Within r²SCAN, Ag2ZnSiS2Te2 (space group Cm, No. 8) is found to have a formation energy of -0.36 eV per atom.

Within r²SCAN, CuPtNi2Al2 (space group Amm2) (-0.8% uniaxial strain along [001]) is found to have a density of states within about 0.2 eV of the Fermi level of 0.408 states/eV per atom, an energy relative to the unstrained cell of 0.299 meV/atom and a uniaxial stress, positive in tension of -1.036 GPa.

Within MACE-MPA-0 (machine-learned potential), TiFeCoGa (space group F-43m, No. 216) is found to have a volume of 12.3 Å³ per atom.

V2OH2F2 (space group C2/c, No. 15) (under +1.2% shear between [010] and [001]) was studied in optB88-vdW, where its largest spin moment on one atom equals 1.877 μB.